Simulation summary

GaAl2P2As (space group I-4m2), +1.5% uniaxial strain along [110] / LDA (VWN) / calculated bandgap energy 1.36 eV
hexagonal NbAgRu (space group P6₃/mmc, no. 194) / MACE-MPA-0 (machine-learned potential) (remark: doubtful: the cell is unstable against strain in DFT) / C11 196.9 GPa / C12 228.9 GPa / C13 80.92 GPa / C33 339.1 GPa / C44 7.66 GPa
Ti2Ir (space group I4/mmm) / DFT-PBEsol (remark: without LO-TO splitting) / highest-frequency Γ mode without LO–TO splitting 359 cm^-1
Cs2GeCl4Br2 (space group I4/mmm) / DFT-PBEsol / bulk elastic modulus 11 GPa
LuZr2N3 (space group P-3m1) / DFT-HSE06 / calculated bandgap energy 0.00 eV
rhombohedral Al₄P₃As (space group R-3m, no. 166) / DFT-r2SCAN / bulk elastic modulus 103 GPa
hexagonal Ti₄ZnSiC₂ (space group P-6m2, no. 187) / DFT-PBEsol / bulk elastic modulus 152 GPa
trigonal YHgO₆I (space group P312, no. 149) / r2SCAN+D3(BJ) / lowest optical-branch frequency at the BZ center (negative for an imaginary mode) -37.74 cm^-1 / direction-averaged optical dielectric constant 4.038 / long-wavelength index of refraction (isotropic average) 2.010 / refractive index difference ne − no -0.144
tetragonal dimanganese phosphide (Mn₂P) (space group P4/nmm, no. 129) / DFT-HSE06 (remark: not the ground state; doubtful; without LO-TO splitting) / highest-frequency Γ mode without LO–TO splitting 290 cm^-1
monoclinic K₂ThPbSeS₃ (space group Pm, no. 6) / rev-vdW-DF2 / formation energy per atom -1.50 eV/atom
rhombohedral BeMn₃Se₄ (space group R3m, no. 160), fixed BeZn₃Se₄ cell / DFT-HSE06 / largest atomic spin magnetic moment 4.514 Bohr magnetons
tetragonal CoPt₂Cu (space group P4/mmm, no. 123) / DFT-PBEsol / mean density of states in a window of roughly ±0.2 eV centred on EF 0.733 states/eV per atom / average Fermi velocity 4.339 10⁵ m/s / spin polarization around the Fermi energy -42.06 % / VRH shear modulus G 101.3 GPa / modulus of elasticity (Hill average) 266.4 GPa / C11 421.4 GPa
rhombohedral Mg₂HgZn₂Se₅ (space group R3m, no. 160) / DFT-r2SCAN / formation energy per atom -0.95 eV/atom
tetragonal LaPtGe₂As (space group I4mm, no. 107) / DFT-PBEsol / volume per atom 20.0 Å3/atom
Ti6W3Ni2Pd (space group Immm) / DFT-HSE06 / mean density of states in a window of roughly ±0.4 eV centred on EF 0.394 states/eV per atom / ΔE_mix vs. Fm-3m Ti₂WNi and Fm-3m Ti₂WPd 2.095 meV atom⁻¹
cubic CuNiSb (space group F-43m, no. 216) / DFT-PBEsol / formation energy per atom -0.11 eV/atom
monoclinic Zr₂NiGe (space group P2₁/m, no. 11) / SevenNet-0 (machine-learned potential) (remark: doubtful: it relaxed to a cell whose proportions differ from the given one's by over 8%) / lowest optical-branch frequency at the BZ center (negative for an imaginary mode) 72.12 cm^-1
SrHOI (space group P63mc), -2% biaxial strain in the (0001) plane / MACE-MPA-0 (machine-learned potential) / energy difference ΔE with respect to the unstrained lattice 4.270 meV atom⁻¹ / half-trace of the in-plane stress tensor (compression negative) -1.492 GPa
cubic KSrRhH₆ (space group F-43m, no. 216), (110) in-plane biaxial strain of +2% / HLE16 / direction-averaged optical dielectric constant 3.156 / long-wavelength index of refraction (isotropic average) 1.776
orthorhombic Zr₂AuB₂ (space group Cmmm, no. 65) / DFT-HSE06 / mean density of states in a window of roughly ±0.2 eV centred on EF 0.427 states/eV per atom
cubic Sr₂LaFeO₆ (space group Fm-3m, no. 225) / SCAN (remark: not the ground state) / formation energy per atom -2.68 eV/atom
tetragonal CsMg₄As₃ (space group P4/mmm, no. 123) / PBEsol+D3(BJ) / volume per atom 24.9 Å3/atom
theta-aluminium oxide, under 1.5 GPa / DFT-r2SCAN / calculated bandgap energy 5.63 eV; vs experiment: Al2O3 (θ, C2/m) at ambient pressure: band gap 7.4 eV
hexagonal RbLiO₂ (space group P6₃/mmc, no. 194) / DFT-PBEsol (remark: without LO-TO splitting) / highest-frequency Γ mode without LO–TO splitting 884 cm^-1
trigonal TiPt₂S₂Se₄ (space group P3m1, no. 156) / r2SCAN+D3(BJ) (remark: without LO-TO splitting) / highest-frequency Γ mode without LO–TO splitting 331 cm^-1
Sr2ScO3H (space group I4mm) / RPA@r2SCAN / formation energy per atom -2.83 eV/atom
tetragonal Al₃P₂Sb (space group I-4m2, no. 119) / DFT-HSE06 / calculated minimum direct band gap 1.920 eV
monoclinic Ga₃Al₂As₄Sb (space group Cm, no. 8) / PET-MAD-S 1.6 (machine-learned potential) / lowest optical-branch frequency at the BZ center (negative for an imaginary mode) 62.15 cm^-1
tetragonal Sr₂Cd₂SiGe (space group P4mm, no. 99), fixed Sr₂Mg₂SiGe cell / mBEEF / mean density of states in a window of roughly ±0.2 eV centred on EF 0.178 states/eV per atom
tetragonal Ru₆Zn₂SiGe₃ (space group I4mm, no. 107) / DFT-PBEsol (remark: doubtful: the cell and its end members may not have kept one structure) / ΔE_mix vs. P4/mmm Ru₃ZnSi₂ and P4/mmm Ru₃ZnGe₂ 7.367 meV atom⁻¹
rhombohedral FrYSe₂ (space group R-3m, no. 166) / r2SCAN+D3(BJ)-ATM / calculated minimum direct band gap 2.651 eV
tetragonal CdScSe₂ (space group P4/mmm, no. 123) / DFT-PBEsol / C13 41.42 GPa / C33 136.4 GPa / C44 9.99 GPa / orientationally averaged unscreened plasma frequency 4.594 eV / bare in-plane plasma frequency ωp,ab 4.903 eV / free-carrier plasma energy in the c direction 3.905 eV